Simulation summary

We ran r2SCAN+rVV10 on the band of the rock of CH3 bonded to Si (mixed with the antisymmetric Si-C stretch of CH3 bonded to Si; the 2nd highest in wavenumber of 3 such; 2 modes per cell) at the reacting site before the step O-SiMe3* + ZrCl4 → O-ZrCl3* + SiMe3Cl (earlier: SiMe3(NMe2) binds at O-H and loses NMe2 as HNMe2) on (101) surface of α-cristobalite SiO2 with 4.9 Q³ silanols/nm² (simulation cell of 1.6 nm²) (remark: such values missed their lab check in r2SCAN+rVV10) and found that its ν̃_harm of the band's lowest-wavenumber component is 758 cm⁻¹ and its harmonic wave number of the uppermost mode in the band is 768 cm⁻¹.
When a Ga atom (bonded to 5 O; 2.38 Å from the defect) at interstitial H (charge -1; as a hydroxyl; nearest metals Ga at 2.3 Å, Ga at 2.3 Å, Ga at 2.4 Å, Ga at 2.5 Å and Ga at 2.9 Å) in non-crystalline Ga2O3 is calculated with HSE06 on r2SCAN geometries (remark: such values missed their lab check; a learned potential made the glass; metals trap two of the electrons; includes a lasting rearrangement of the glass), the NQCC C_Q for Ga-71 is -17.5 MHz.
When a vacant O site paired with Si substituting for Zr in monoclinic ZrO2 (charge +1, spin 1/2, on the O site with 3 Zr at a mean 2.09 Å, about C1 symmetry, nucleus: O with 1 Si at 1.70 Å and 3 Zr at 2.22 to 2.64 Å, 3.85 Å from the atom with the most spin) is calculated with DD-PBE0 on HSE06 geometries (remark: this charge is never the stable one), the ¹⁷O Fermi contact term is -10.3 MHz, the ¹⁷O dipolar hyperfine coupling T (A∥ = a_iso + 2T) is -3.48 MHz, the electric quadrupole interaction constant eQV_zz/h of O-17 is -3.75 MHz and the N↑ − N↓ in the atom's Voronoi cell is 0.061 electrons.
When the C-N pair (interstitial C and interstitial N) in RuAl (Pm-3m) (CsCl type structure, 108-site supercell) is calculated with RPBE on rescaled r2SCAN geometries (remark: not checked against measurements), the binding energy of the lowest-energy configuration found (positive = attractive) is 0.012 eV.
We ran PBEsol on HSE06 geometries on a H interstitial defect paired with Y substituting for Hf in zircon-type HfSiO4 (charge +1, spin 1/2, about C1 symmetry, nucleus: Si with 4 O at 1.60 to 1.68 Å, 1.68 Å from the atom with the most spin) and found that its N↑ − N↓ in the atom's Voronoi cell is -0.005 electrons.
We ran r2SCAN with a full core hole on an O atom (neighbours Ga at 1.84 Å (which has 4 O), Ga at 1.90 Å (5 O), In at 2.13 Å (5 O)) in In-Ga-O in the amorphous phase (In:Ga at. ratio 1:5) (quenched structure 5, no defects, broadening of 1 eV, energy axis shifted so the ZnO peak matches experiment) (remark: not checked against measurements; a learned potential made the glass) and found that its oxygen K-edge photoabsorption cross section at peak 1 of 2 is 1.16 Mb and its O K-edge absorption cross section at the 2nd of 2 peaks is 1.06 Mb.
When the gas-phase dissociative electron attachment e⁻ + SbMe2(NHtBu) → SbMe2⁻ + NHtBu is calculated with ωB97M-V//ωB97X-D3(BJ) (remark: not checked against measurements), the reaction threshold energy from thermochemistry at 0 K is 1.71 eV.
We ran r2SCAN-D4//ωB97X-D3(BJ) on the HfI3 + GeH3I abstraction channel of the gas-phase HfI4 + GeH3 reaction (remark: the same calculation in ωB97M-V missed its lab check on activation energies; the saddle lies below the separated products; part of the path wasn't followed, so the barrier may be higher; strong spin-orbit coupling is left out) and found that its transition-state enthalpy at 298 K (relative to the separated reactants, doublet path) is 54.9 kJ/mol.
When the band of the antisymmetric N-C stretch of CH3 bonded to N (mixed with the rock of CH3 bonded to N; the lower in wavenumber of 2 such; 3 modes per cell) at the reacting site after the step Hf(NMe2)4 → Hf(NMe2)3* + NMe2* on Ir(111) (clean) (simulation cell of 1.0 nm²) is calculated with PBEsol (remark: the product may have lower forms), the mean bond distance of the stretching bonds is 1.461 Å.
When a single Co adatom on Al(111) under 1.5% of biaxial compression is calculated with r2SCAN+rVV10 (remark: functionals disagree on its spin), the shortest distance to an Al atom at the transition state of the lowest-barrier hop is 2.39 Å, the height above the topmost atom of the clean surface at the saddle point of the lowest-barrier hop is 1.69 Å and the magnitude of the adatom's Hirshfeld magnetic moment (spin only) at the easiest hop's transition state is 1.92 μB.
When an In atom (bonded to 5 O; to 6 O without the defect; 2.14 Å from the defect) at an O vacancy (charge 0; the missing O was bonded to 4 In; nearest metals In at 1.7 Å, In at 2.1 Å, In at 2.1 Å, In at 2.3 Å and Ga at 3.3 Å) in amorphous indium gallium zinc oxide with an atomic ratio of In:Ga:Zn = 3:2:1 is calculated with LAK on r2SCAN geometries (remark: such values missed their lab check, which had only other elements; a learned potential made the glass), the C_Q(¹¹⁵In) is 223 MHz.
We ran HSE06 on r2SCAN geometries on substitutional In on the Cd site at the Te-core 30° Shockley partial in Cd1 Te1 (F-43m) (b = 1/6⟨112⟩, ξ ∥ ⟨110⟩, slip plane (111), lowest-energy core configuration found, one defect every 18.5 Å along the line) (remark: the same calculation in r2SCAN missed its lab check in Si; includes the potential of a charged line, which depends on the cell) and found that its dislocation binding energy for a Fermi level 0.82 eV above the valence band maximum, positive if attractive is 0.52 eV and its dislocation binding energy for a Fermi level 1.46 eV above the valence band maximum, positive if attractive is 0.52 eV.
When Hf on In's site next to interstitial O in bixbyite In2O3 (Ia-3) (charge 0, spin 1/2, on the In site with 6 O at a mean 2.19 Å, about C1 symmetry, nucleus: O with 3 In at 2.11 to 2.23 Å and 1 Hf at 2.16 Å, 2.49 Å from the atom with the most spin) is calculated with PBEsol on HSE06 geometries (remark: this charge is never the stable one), the ¹⁷O Fermi contact term is -7.18 MHz, the ¹⁷O dipolar hyperfine coupling T (A∥ = a_iso + 2T) is -5.45 MHz, the electric quadrupole interaction constant eQV_zz/h of O-17 is -1.00 MHz and the N↑ − N↓ in the atom's Voronoi cell is 0.031 electrons.
We ran r2SCAN+rVV10 on a short-circuited Au(111)/ZrO2(111)/Au(111) capacitor with the film in the ferroelectric Pca2_1 phase (MFM stack with abrupt interfaces, single-domain FE of 6 cation layers, FCC gold strained to the FE lattice, P counted from nonpolar cubic fluorite) (remark: not checked against measurements; the electrode is strained by up to 6.8%; an electrode reconstructed) and found that its out-of-plane E-field in the film (negative if depolarizing) is -2.1 MV/cm.
We ran rev-vdW-DF2//r2SCAN+rVV10 on BCl3 on hydroxylated SrO-terminated tetragonal SrTiO3(001) with 3.3 μ2-OH (Sr–OH–Sr) and 3.3 lattice OH per nm² (adsorbed as the whole molecule, 0.83 per square nanometre) (remark: not checked against measurements; the real surface's reconstruction is left out; the surface is metastable, as it has a lower form; at best metastable, as a reacted form is lower in r2SCAN+rVV10; a bond of the surface opens) and found that its adsorption energy, defined as E(adsorbate/surface) − E(surface) − E(free adsorbate) is -2.98 eV.
When an ordered monolayer of the amine C6H7N (R-NH2 → RNH2*, R = phenyl) on bare Cu(110) (3.72 molecules per nm², 1 per cell) is calculated with r2SCAN+rVV10 on rev-vdW-DF2 geometries (remark: this kind of calculation missed its lab check; such changes were mostly too negative; a thicker slab binds a little more weakly), the coating-induced work function change is -1.63 eV.
We ran DD-r2SCAN on Hf substituting for Si paired with C substituting for Si in β-Si3N4 (spin-polarized, total moment 1 μB at charge state -1 and 0 μB at charge state -2) (remark: it has rearranged away from the named sites; the carrier changes its orbital on the way; one vibration describes it poorly; from an extrapolated curve; such barriers missed their lab check, and real ones can be far lower) and found that its classical h⁺ capture barrier (CCD curve crossing, q_initial = -2) is 0.52 eV.
When a surface Hf atom (bonded to 4 O, and to N of the adsorbate; 0.8 Å below the adsorbate-free surface's top heavy atom) beside intact adsorbed HfCp(NMe2)3 on clean (001) face of HfO2 in the monoclinic phase (adsorbate coverage of 0.95 per nm²) is calculated with HSE06 ΔSCF on r2SCAN+rVV10 geometries (remark: its lab check passed, but had no case like this; the surface is metastable, as it has a lower form; partly dissociated, with a bond stretched by over 18%; a bond of the surface opens; less sure, as electrons probably drifted into a level that the hole pulls down; less sure for a transition metal in a compound), the Hf 4f7/2 CLS relative to the substrate component is -0.07 eV.
When the product complex of the gas-phase protolysis Ni(EtCp)2 + HCl → Ni(EtCp)Cl + EtCpH (triplet; EtCpH: 1-ethylcyclopentadiene) is calculated with PBE0-D3(BJ)//ωB97X-D3(BJ) (remark: not checked against measurements), the enthalpy at 298 K with respect to the infinitely separated reactants is -38.3 kJ/mol.
When RuCl2(CO)3 on C2H5-precovered Ru(0001) (3.9 C2H5/nm²) (A = 1.02 nm²) is calculated with rev-vdW-DF2 (remark: this method missed its lab check on clean surfaces; an adsorbed state may be short-lived; it may split as it lands), the ΔE_ads relative to the clean surface (positive = weaker adsorption) is 0.56 eV.
We ran r²SCAN on an O atom (neighbours Zn at 2.04 Å (which has 4 O), In at 2.15 Å (5 O), In at 2.18 Å (5 O), In at 2.18 Å (3 O); 2.98 Å from the defect) at an O vacancy with one H 2.5 Å away (charge 0; as H on metal; the missing O was bonded to 3 In; the metals nearest to the vacant site are In at 2.1 Å, In at 2.1 Å, In at 2.2 Å, Zn at 2.9 Å and Ga at 3.5 Å) in InGaZnO4 (amorphous, quench rate = 3 K/ps) (remark: not checked against measurements; a learned potential made the glass; it may ionize in a larger cell; this form is never the stable one in HSE06) and found that its ¹⁷O isotropic hyperfine coupling constant is -75.1 MHz, its principal ¹⁷O HFCC (smallest in magnitude) is -66.6 MHz, its principal ¹⁷O HFCC (middle in magnitude) is -67.4 MHz and its principal value of A(¹⁷O) with the largest magnitude is -91.3 MHz.
When Be substituting for Y in trigonal YOF (each chemical potential set to the energy per atom of the pure element) is calculated with HSE06 (remark: a hybrid suits this metal reservoir poorly; not checked against measurements), the formation energy (EF = Eg/2) is 5.18 eV, the q minimizing the formation energy E_f(q) at EF = Eg/2 above the VBM is -1 e, the formation energy (charge +3, Fermi level at VBM) is 3.03 eV, the formation energy (charge +2, Fermi level at VBM) is 4.13 eV, the formation energy (charge +1, Fermi level at VBM) is 5.27 eV and the formation energy (charge -1, Fermi level at VBM) is 8.50 eV.
We ran r2SCAN on HSE06 geometries on Co on Y's site in cubic Y2O3 (Ia-3) (charge -2, spin 1, on the Y site with 6 O at a mean 2.28 Å, about C1 symmetry, nucleus: Co with 3 O at 2.01 to 2.09 Å, part of the defect and with the most spin) and found that its N↑ − N↓ in the atom's Voronoi cell is 2.045 electrons.
When V_O near the Al2SiO5/GaN(0001) interface (3.7 Å into amorphous Al2SiO5 from interface 2 (N face, (000-1), of GaN against Al2SiO5), site bonded to 1 Al + 1 Si) is calculated with HSE06 (remark: one site in one model), the spin-only total magnetic moment of the supercell, charge state +1 is 1 μB, the min. Si-Al distance across vacancy (charge state +1) is 4.49 Å and the max. Hirshfeld spin per atom (Si, q = +1) is 0.61 μB.